| compound | space group | system | theory | work function [eV] |
|---|---|---|---|---|
| (010) monoclinic CoPt₂Ni₃ surface | Cm | d_slab = 6.6 Å | HSE | 4.43 |